r²SCAN+D3(BJ) predicts that AgF3 (C2/m) has an average Ag-site bond length (6 nearest neighbors) of 2.077 Å.

HSE06+D3 predicts that AgTaI6 (C2/m, no. 12) has an average Ag-site bond length (6 nearest neighbors) of 3.091 Å.